Computed values

- CsRb2AsBr6 in P2_1/c: r2SCAN+rVV10 average QTAIM atomic volume of Cs 39.7 Å³, average QTAIM atomic volume of Rb 29.4 Å³, average QTAIM atomic volume of As 15.9 Å³, average QTAIM atomic volume of Br 41.9 Å³
- Ho2Zn(SO4)2(TeO3)2 in P-1: r2SCAN meta-GGA average QTAIM atomic volume of Ho 12.8 Å³, average QTAIM atomic volume of Zn 8.4 Å³, average QTAIM atomic volume of Te 18.9 Å³, average QTAIM atomic volume of S 3.5 Å³, average QTAIM atomic volume of O 14.5 Å³
- TiCu4 in Pnma: r2SCAN meta-GGA average QTAIM atomic volume of Ti 9.7 Å³, average QTAIM atomic volume of Cu 13.0 Å³
- CePaTe4 in Imm2: r2SCAN+rVV10 average QTAIM atomic volume of Ce 21.8 Å³, average QTAIM atomic volume of Pa 22.5 Å³, average QTAIM atomic volume of Te 36.0 Å³
- CrPt9Al2 in P4/mmm: r2SCAN meta-GGA average QTAIM atomic volume of Cr 9.5 Å³, average QTAIM atomic volume of Pt 17.5 Å³, average QTAIM atomic volume of Al 5.1 Å³
- Ba2Mg3Ag2 in C2/m: r2SCAN meta-GGA average QTAIM atomic volume of Ba 33.2 Å³, average QTAIM atomic volume of Mg 17.9 Å³, average QTAIM atomic volume of Ag 45.0 Å³
- Mn2RhIr6 in C2/m: r2SCAN meta-GGA average QTAIM atomic volume of Mn 9.4 Å³, average QTAIM atomic volume of Rh 14.1 Å³, average QTAIM atomic volume of Ir 15.5 Å³
- silicon dichloride in C2/c: r2SCAN+rVV10 average QTAIM atomic volume of Si 12.5 Å³, average QTAIM atomic volume of Cl 35.1 Å³
- K2CdSb(SH)S3 in P-1: r2SCAN+rVV10 average QTAIM atomic volume of K 21.5 Å³, average QTAIM atomic volume of Cd 19.9 Å³, average QTAIM atomic volume of Sb 26.0 Å³, average QTAIM atomic volume of H 7.5 Å³, average QTAIM atomic volume of S 33.2 Å³
- Y2RhIr in P4/mmm: r2SCAN meta-GGA average QTAIM atomic volume of Y 14.1 Å³, average QTAIM atomic volume of Rh 24.4 Å³, average QTAIM atomic volume of Ir 27.2 Å³
- CTGS (CTGS): r2SCAN meta-GGA average QTAIM atomic volume of Ca 12.4 Å³, average QTAIM atomic volume of Ga 7.8 Å³, average QTAIM atomic volume of Ta 8.9 Å³, average QTAIM atomic volume of Si 2.9 Å³, average QTAIM atomic volume of O 14.8 Å³
- Ca6Pd2Au in Immm: r2SCAN meta-GGA average QTAIM atomic volume of Ca 19.7 Å³, average QTAIM atomic volume of Pd 42.2 Å³, average QTAIM atomic volume of Au 53.2 Å³
- PdAgAu2Sn6 in P2_1/c: r2SCAN meta-GGA average QTAIM atomic volume of Pd 20.0 Å³, average QTAIM atomic volume of Ag 21.1 Å³, average QTAIM atomic volume of Au 24.2 Å³, average QTAIM atomic volume of Sn 23.6 Å³
- La5RhIn2 in Pbam: r2SCAN meta-GGA average QTAIM atomic volume of La 27.9 Å³, average QTAIM atomic volume of Rh 34.9 Å³, average QTAIM atomic volume of In 41.7 Å³
- TaMnSi in P-62m: r2SCAN meta-GGA average QTAIM atomic volume of Ta 14.4 Å³, average QTAIM atomic volume of Mn 11.7 Å³, average QTAIM atomic volume of Si 15.9 Å³
- Sc2Ru12P7 in P-6: r2SCAN meta-GGA average QTAIM atomic volume of Sc 10.8 Å³, average QTAIM atomic volume of Ru 14.7 Å³, average QTAIM atomic volume of P 13.2 Å³
- LaNi4Al8 in I4/mmm: r2SCAN meta-GGA average QTAIM atomic volume of La 20.2 Å³, average QTAIM atomic volume of Ni 19.1 Å³, average QTAIM atomic volume of Al 11.8 Å³
- Cr2CoIr in P4/mmm: r2SCAN meta-GGA average QTAIM atomic volume of Cr 10.2 Å³, average QTAIM atomic volume of Co 11.7 Å³, average QTAIM atomic volume of Ir 18.8 Å³
- pyrite-type NiSe2 in Pa-3: r2SCAN meta-GGA average QTAIM atomic volume of Ni 11.5 Å³, average QTAIM atomic volume of Se 21.7 Å³
- InSn3 in I4/mmm: r2SCAN meta-GGA average QTAIM atomic volume of In 24.9 Å³, average QTAIM atomic volume of Sn 27.8 Å³
- VAlAsO in P4/nmm: r2SCAN meta-GGA average QTAIM atomic volume of V 11.5 Å³, average QTAIM atomic volume of Al 5.6 Å³, average QTAIM atomic volume of As 24.8 Å³, average QTAIM atomic volume of O 12.4 Å³
- lithium hexafluorozirconate in P2_1/c: r2SCAN meta-GGA average QTAIM atomic volume of Li 3.0 Å³, average QTAIM atomic volume of Zr 9.3 Å³, average QTAIM atomic volume of F 13.3 Å³
- Li2Mn3RhO8 in C2/m: r2SCAN+U average QTAIM atomic volume of Li 3.2 Å³, average QTAIM atomic volume of Mn 7.1 Å³, average QTAIM atomic volume of Rh 12.1 Å³, average QTAIM atomic volume of O 12.9 Å³
- Cr2AlC in R-3m: r2SCAN meta-GGA average QTAIM atomic volume of Cr 11.0 Å³, average QTAIM atomic volume of Al 15.5 Å³, average QTAIM atomic volume of C 9.9 Å³